Computed values

| formula | space group | case | theory | remark | result |
|---|---|---|---|---|---|
| transport of a substitutional W atom with an accompanying vacancy on the Ni sublattice along the Σ3 (111)[11̄0] symmetric tilt grain boundary of CsCl-prototype NiAl | - | - | RPBE | not checked against measurements; a path might leave an antisite behind; a lower path may exist | migration barrier (along [1-10]) 2.29 eV; migration barrier (along [11-2]) 2.29 eV; migration barrier in the easiest direction minus the bulk's -0.04 eV; migration barrier in the easiest direction minus the bulk's, plus the segregation energy -0.53 eV |
| amorphous In-Ga oxide (In:Ga = 2:1) | - | O atom (bonded to 2 In and 1 Ga; 3.66 Å from the defect) at an O vacancy (charge +2; the missing O was bonded to 3 In and 1 Ga; nearest metals Ga at 1.8 Å, In at 2.1 Å, In at 2.1 Å, In at 2.6 Å and Ga at 3.8 Å) | DFT-r2SCAN | not checked against measurements; a learned potential made the glass; includes a lasting rearrangement of the glass; without the cell's charged background, about 0.2 eV higher per unit of positive charge; with the core hole its sign may differ | initial-state O 1s binding-energy shift (relative to its element's mean in the defect-free film) -0.01 eV; initial-state O 1s binding-energy shift (relative to the same atom without the defect) -0.04 eV |
| V_Si near the interface of HfO₂-capped SiO₂ on Si(110) | - | in Si, 2.8 Å from interface 1 (upper Si(110) face in contact with SiO₂), site coordinated by 4 Si | DFT-HSE06 | one site in one model; this method missed its lab check | isotropic Si-29 hyperfine coupling of the atom with the most spin (charge state -1) -643.2 MHz |
| intermediate of the gas-phase oxidative addition NbHCp2 + SiH4 → NbH2(SiH3)Cp2 | - | S = 1, with both the original and the newly formed bonds | r2SCAN-D4//ωB97X-D3(BJ) | not checked against measurements | enthalpy at 298 K relative to the separated reactants 54.0 kJ/mol |
| N3≡Ga• + OH near the polar-face Si₃N₄/Al₀.₂₅Ga₀.₇₅N interface | - | 0.6 Å deep in Al₀.₂₅Ga₀.₇₅N, measured from interface 1, its cation face (0001) adjoining Si₃N₄ | DFT-HSE06 | one site in one model; the passivant also bonds to other atoms; its depth differs with its charge | net spin moment (charge state 0) 0.00 μB |
| aqueous [WO2(C7H4O3)(OH)2]²⁻ | - | octahedral, singlet, ligand bound by 1 carboxyl O and 1 phenolic O; ligand, in any protonation state: salicylate | B3LYP-D4/C-PCM with 12 explicit outer waters | - | mean bond length from W to the ligand's phenolic O 2.064 Å; mean bond length from W to the ligand's carboxyl O 2.185 Å; mean bond length from W to oxo 1.769 Å; mean bond length from W to hydroxide 1.974 Å; number of hydrogen bonds donated to the outer waters 2; number of hydrogen bonds accepted from the outer waters 9 |
| Br-substituted hydroxylated MgO(111) (13.1 bridging OH/nm² before substitution, 3.3 OH/nm² replaced) | - | cell area 0.92 nm² | r2SCAN+rVV10 | - | mean Bader charge (added Br bonded to 3 Mg) -0.85 e; mean Br-Mg bond length (added Br bonded to 3 Mg) 2.747 Å |
| gaseous Ir(CO)(PMe3) | - | name: carbonyl(trimethylphosphine)iridium | G0W0@ωB97X-D3(BJ)//ωB97X-D3(BJ) | not checked against measurements | binding energy of occupied level 7 (counted from the highest, with levels of like energy grouped) 10.4 eV; binding energy of occupied level 8 (counted from the highest, with levels of like energy grouped) 12.5 eV; binding energy of occupied level 9 (counted from the highest, with levels of like energy grouped) 14.3 eV; binding energy of occupied level 10 (counted from the highest, with levels of like energy grouped) 14.7 eV; binding energy of occupied level 11 (counted from the highest, with levels of like energy grouped) 14.8 eV; binding energy of occupied level 12 (counted from the highest, with levels of like energy grouped) 15.1 eV |
| amorphous HfAl2O5 | - | reaction Hf-O + HCl → Hf-Cl + H-O of one molecule with one Hf-O bond, at one 3.89 Å bond picked for a low transition state and for a low product, with the attacked Hf bonded to 6 O, and the leaving O to 1 Al and 2 Hf at angles of 64°, 67° and 134° to the bond, before the molecule comes | r2SCAN+rVV10 | a learned potential made the glass | Bader charge of the attacked Hf 2.59 e; Bader charge of the leaving O -1.45 e |
| substitutional S on the Cu sublattice at the Al-terminated θ-CuAl₂(001)/TiN(001) coincidence interface | - | 1 solute per 0.72 nm², 1:4 surface unit cell match, twist angle 0°, TiN strain 0.3% and 0.3% | RPBE | not checked against measurements; an idealized interface, with no sites tried inside the TiN; the solute relaxes over 1 Å off that site | segregation energy from its most stable form, off the lattice sites beside an empty Cu site, in bulk CuAl2 (negative if bound) (most stable site) -0.65 eV |
| Au_6 cluster on the bare CoSi₂(111) surface, Si-Co-Si trilayer termination | - | lowest-energy isomer identified, without surface reaction | r2SCAN+rVV10 | this method missed its lab check; a larger cell may hold a lower, longer shape | energy to detach one atom as an isolated adatom -0.35 eV |
| m-hafnium(IV) oxide | - | substitutional Y on the Hf site next to interstitial Li, charge -1, spin 1/2, about C1 symmetry, nucleus: Hf with 7 O at 2.06 to 2.27 Å and 1 Li at 2.44 Å, with the most spin | DD-PBE0 on HSE06 geometries | this charge is never the stable one | net spin on the atom (in its Voronoi cell) 0.278 electrons |
| Si(100)-(2×1), with one Br on each dimer atom | - | etch step (*Si)2(*SiBr)SiBr + NH3(g) → (*Si)2(*SiBr)Si(NH2) + HBr(g) (NH3 replacing Br), 1.18 nm² cell | r2SCAN+rVV10 | - | length of the new Si-N bond in the product 1.70 Å |
| the reaction Ir(CH2CHCH2)3* → Ir(CH2CHCH2)2(CH2CCH2)* + H* on Ir(211) precovered with 2.2 CH2CHCH2 per nm² | - | 1.82 nm² cell | rev-vdW-DF2 | this method missed its lab check on clean surfaces' barriers | activation barrier from the adsorbed reactant 0.78 eV; energy of the transition state relative to the gas-phase reactant -1.91 eV; energy of the transition state less that on the clean surface, both relative to the gas 2.38 eV |
| polar o-HfO₂ co-doped with cation-site Sc (6.25%) and anion-site H (3.12%) | - | unstressed, one Hf₃₀Sc₂O₆₂H₂ special quasi-random structure, single-domain, long axis labelled 1, positive 3 along the polarization relative to the fluorite parent phase | r2SCAN+rVV10 | not checked against measurements | elastic constant C44 93 GPa; elastic constant C55 95 GPa; elastic constant C66 134 GPa |
| α-cristobalite SiO2(101) with 4.9 single silanols per nm² | - | band of the symmetric Si-O stretch of O bonded to two Si (mixed with the symmetric Si-C stretch of CH3 bonded to Si; motion of the slab's own bonds; one mode per cell) at the reacting site after the step O-H* + SiMe2(NMe2)2 → O-SiMe2(NMe2)* + HNMe2, 1.6 nm² cell | r2SCAN+rVV10 | not checked against measurements; the product may have lower forms; less sure, as it couples to atoms that were held | infrared intensity (per cell, field normal to the surface) 0.0 km/mol |
| amorphous InGaZnO₄ cooled from the melt at 3 K/ps | - | In atom (bonded to 5 O and 1 H; to 6 O without the defect; 2.17 Å from the defect) at an O vacancy holding one H (charge +1; as H on metal; the missing O was bonded to 1 In, 1 Ga and 1 Zn; nearest metals Ga at 1.9 Å, Zn at 1.9 Å, In at 2.2 Å, Ga at 3.5 Å and Ga at 3.5 Å) | HSE06 on r2SCAN geometries | such values missed their lab check, which had only other elements; a learned potential made the glass | quadrupole coupling C_Q of ¹¹⁵In 181 MHz |
| amorphous Ga-Zn-O with Ga:Zn = 1:2 | - | O atom (bonded to 2 Ga and 1 Zn; 3.63 Å from the defect) at interstitial H (charge -1; as a hydroxyl; nearest metals Zn at 2.3 Å, Zn at 2.4 Å, Zn at 2.4 Å, Zn at 2.7 Å and Ga at 2.9 Å) | HSE06 on r2SCAN geometries | such values missed their lab check; a learned potential made the glass; it may ionize in a larger cell; metals trap two of the electrons, and in HSE06 such forms are almost never as stable as charge +1; includes a lasting rearrangement of the glass | quadrupole coupling C_Q of ¹⁷O 5.28 MHz |
| reaction AlH(EtCp)* → AlH* + (EtCp)* on Al/Ru-terminated RuAl(110) | - | - | harmonic transition-state theory on r2SCAN+rVV10//rev-vdW-DF2 | the same calculation in rev-vdW-DF2 missed its lab check on barriers; an adsorbate's ring lies on the surface, and has nearly left its metal; the slab's lower magnetic state isn't used | log10 of the forward rate constant in s⁻¹ (200 °C) 7.4; log10 of the forward rate constant in s⁻¹ (300 °C) 8.6; log10 of the forward rate constant in s⁻¹ (400 °C) 9.5 |
| amorphous In-Zn-O with In:Zn = 5:1 | - | O atom (bonded to 4 In at 2.05 to 2.20 Å), no defects, quench #5 | r2SCAN with semicore states | such values missed their lab check; a learned potential made the glass | quadrupole coupling C_Q of ¹⁷O 2.81 MHz |
| zincblende zinc telluride | - | substitutional Pd on the Zn site | DFT-HSE06 | - | distance from the Pd atom to its nearest neighbour, Te (charge +1) 2.62 Å; displacement of the Pd atom from the lattice site (charge +1) 0.08 Å; distance from the Pd atom to its nearest neighbour, Te (charge 0) 2.61 Å; displacement of the Pd atom from the lattice site (charge 0) 0.16 Å; distance from the Pd atom to its nearest neighbour, Te (charge -1) 2.61 Å; displacement of the Pd atom from the lattice site (charge -1) 0.03 Å |
| ZrO₂ (polar orthorhombic Pca2₁) doped with Tm on 6.25% of the cation sublattice and charge-balanced by vacancies on 1.56% of O sites | - | stress-free, one SQS (Zr₃₀Tm₂O₆₃), homogeneous switching, polar layers become spacers and spacers become polar | DFT (LDA) | not checked against measurements | switching barrier 29.8 meV per formula unit; energy of the reversed state relative to the start, with the dopants left in place 16.1 meV per formula unit; spontaneous polarization (half the charge switched along c) 50.4 μC/cm² |
| wurtzite ZnO | P63mc | C on O's site, net spin 0 μB at charge +6 and 1 μB at charge +5, in a metastable form at charge +6 | DFT-r2SCAN | one charge is never the lowest (negative U); an unsure charge correction; one charge would lose its carrier to a band; this method missed its lab check | transition level above valence band (+6/+5) -0.09 eV; transition level below conduction band (+6/+5) 1.35 eV |
| Rh | Fm-3m | cleavage through a sheet of Ca on Rh sites in the (111) plane, 4.0 Ca per nm² or 1 per 4 primitive cells of the plane, neutral cell, cut between atomic planes 2.19 Å apart | PBEsol on rescaled r2SCAN geometries | not checked against measurements; may be of another magnetic state | relaxed work of separation (both faces together) 3.61 J/m² |
| clean Ta(110) | - | ordered monolayer of the carboxylic acid C13H23F3O2 (R-COOH → RCOO* + ½ H2, R = 12,12,12-trifluorododecyl) | BEEF-vdW on rev-vdW-DF2 geometries | this kind of calculation missed its lab check; at one density or more, a carboxylate has bent over, and binds through its carbon too | packing density with the lowest energy per molecule (out of 3.26, 3.72 and 4.35) 3.26 molecules/nm² |
| O vacancy near the interface of amorphous HfO₂ on one-layer WSe₂ | - | 6.3 Å inside amorphous HfO₂ from interface 1, site coordinated by 3 Hf, Fermi level at the valence band maximum of single-layer WSe₂, relative to O₂ molecules | r2SCAN+rVV10 | one site in one model; a nearby site is lower; a lower state of another sort isn't counted; includes a wider rearrangement of the stack; not converged with the cell's size; a lower structure may be missing; not checked against measurements | formation energy (charge +2) 3.16 eV |
| MoPt2-type WPt₂ | - | - | LAK | not checked against measurements | ballistic conductance per area (across the (001) plane) 0.489 ×10¹⁵ S/m²; ballistic conductance per area (across the (100) plane) 1.19 ×10¹⁵ S/m²; ballistic conductance per area (across the (010) plane) 0.729 ×10¹⁵ S/m²; ballistic conductance per area (across the (110) plane) 1.04 ×10¹⁵ S/m²; ballistic conductance per area (across the (101) plane) 1.14 ×10¹⁵ S/m²; ballistic conductance per area (across the (011) plane) 0.689 ×10¹⁵ S/m² |
| 6-atom Re nanocluster on a single-layer 1T-HfS₂ nanosheet | - | lowest-energy isomer identified, without surface reaction | r2SCAN+rVV10 | this method missed its lab check; a much lower form may have been missed; a larger cell may hold a lower, longer shape; rests on an intact structure that is metastable against reacting with the surface; the program warned about an electronic state; the flat form isn't level | energy to detach one atom as an isolated adatom 2.45 eV |
| wurtzite ZnS doped with 16.7% Ca on the cation sites | - | fully relaxed, one Zn₄₀Ca₈S₄₈ SQS, uniform switching through the layered hexagonal (P6_3/mmc) structure | HSE06 on r2SCAN+rVV10 geometries | - | computed band gap (at the transition state) 2.63 eV |
| W-doped Σ17(530)[001] symmetric tilt grain boundary in bcc Mo | - | 1.15 solute atoms/nm² | DFT-PBEsol | the same calculation in r2SCAN missed its lab check; the solute's site lies off the boundary plane | segregation energy from its most stable site in bulk Mo (negative if bound) (most stable site) 0.03 eV |
| Ge₄SeS₃ | P1̄ | substitutional Bi on the Se site, ordered alloy | DFT-HSE06 | a charge may not be stable; not checked against measurements | zero phonon line (electron capture at charge 0) 1.09 eV; relaxation energy (electron capture at charge 0) 0.27 eV; mean phonon energy (electron capture at charge 0) 18 meV; lower bound on the Huang Rhys factor (electron capture at charge 0) 14.8; classical barrier to nonradiative capture (electron capture at charge 0) 0.62 eV; emission peak if radiative (electron capture at charge 0) 0.82 eV |
| Ga₂O₃ (amorphous) | - | Ga atom (bonded to 5 O and 1 H; to 5 O without the defect; 1.90 Å from the defect) at interstitial H (charge -1; as H on metal; nearest metals Ga at 1.6 Å, Ga at 1.9 Å, Ga at 2.9 Å, Ga at 3.0 Å and Ga at 3.4 Å) | LAK on r2SCAN geometries | such values missed their lab check; a learned potential made the glass; usually not the lowest form at this charge; includes a lasting rearrangement of the glass | quadrupole coupling C_Q of ⁷¹Ga -20.2 MHz |